amorphous Si₃N₄, surface groups: 4.3 NH₂/nm² + 4.3 NH/nm², (cyclopentadienyl)tris(dimethylamido)hafnium adsorbed on a full inhibitor layer of 2,2,6,6-tetramethyl-3,5-heptanedione (enol) (bound by Hthd + NH2* → C11H19O2* + NH3; 1.7 per nm²), 1.16 nm² slab cell, gas phase at 10 Pa | transition-state theory on r2SCAN+rVV10 (remark: not checked against measurements; one patch of a glass that a learned potential made; the slab has a lower form; with estimated vibrations) | log10 θ_mol,eq (fractional, non-reactive) at 250 °C -9.0
amorphous SiO₂ with 4.1 OH/nm², (1,3-cyclohexadiene)(p-cymene)ruthenium adsorbed on a full inhibitor layer of bis(dimethylamino)dimethylsilane (bound by SiMe2(NMe2)2 + H* → SiC4H12N* + C2H7N; 2.1 per nm²), 1.45 nm² slab cell, gas phase at 10 Pa | transition-state theory on HSE06-D3(BJ)//r2SCAN+rVV10 (remark: not checked against measurements; one patch of a glass that a learned potential made; the slab has a lower form; with estimated vibrations) | log10 θ_mol,eq (fractional, non-reactive) at 250 °C -7.7
bare Ru(0001), HfCl4 adsorbed on a full inhibitor layer of thiophene (bound by thiophene → C4H4S*; 2.5 per nm²), 1.57 nm² cell, gas at 10 Pa | transition-state theory on rev-vdW-DF2//r2SCAN+rVV10 (remark: not checked against measurements; with estimated vibrations) | log10 θ_mol,eq (fractional, non-reactive) at 250 °C -5.6
clean W(110) surface, HfCl4 adsorbed on a full inhibitor layer of 1-hexene (bound by BuCHCH2 → C6H11* + ½ H2; 3.4 per nm²), less one molecule per cell,, 1.48 nm² slab cell, gas phase at 10 Pa | transition-state theory on rev-vdW-DF2//r2SCAN+rVV10 (remark: not checked against measurements; it binds more strongly between the inhibitors; rates may be too high at low temperature; with estimated vibrations) | log10 θ_mol,eq (fractional, non-reactive) at 250 °C -8.1
clean TiN(100) surface, MoF6 adsorbed on a full inhibitor layer of bis(dimethylamino)dimethylsilane (bound by SiMe2(NMe2)2 → SiC4H12N* + C2H6N*; 1.1 per nm²), 1.78 nm² slab cell, gas phase at 10 Pa | transition-state theory on rev-vdW-DF2//r2SCAN+rVV10 (remark: not checked against measurements; its electronic state is in doubt; with estimated vibrations) | log10 θ_mol,eq (fractional, non-reactive) at 400 °C 0.0
amorphous Al₂O₃ with 7.2 OH/nm², MoO2Cl2 adsorbed on a full inhibitor layer of (dimethylamino)trimethylsilane (bound by SiMe3(NMe2) + H* → SiC3H9* + C2H7N; 2.7 per nm²), 1.11 nm² slab cell, gas phase at 10 Pa | transition-state theory on rev-vdW-DF2//r2SCAN+rVV10 (remark: not checked against measurements; one patch of a glass that a learned potential made; the slab has a lower form; with estimated vibrations) | log10 θ_mol,eq (fractional, non-reactive) at 400 °C -9.5
bare Mo(110), tetrakis(dimethylamido)hafnium adsorbed on a full inhibitor layer of bis(dimethylamino)dimethylsilane (bound by SiMe2(NMe2)2 → SiC6H17N2* + ½ H2; 2.0 per nm²), 1.54 nm² cell, gas at 10 Pa | transition-state theory on optB88-vdW//r2SCAN+rVV10 (remark: not checked against measurements; with estimated vibrations) | log10 θ_mol,eq (fractional, non-reactive) at 250 °C -7.8
clean Cu(111) surface, tricarbonyl(2,3-dimethylbutadiene)ruthenium adsorbed on a full inhibitor layer of aniline (bound by aniline → C6H6N* + ½ H2; 5.4 per nm²), less one molecule per cell,, 1.48 nm² slab cell, gas phase at 10 Pa | transition-state theory on r2SCAN+rVV10 (remark: not checked against measurements; with estimated vibrations) | log10 θ_mol,eq (fractional, non-reactive) at 250 °C -10.5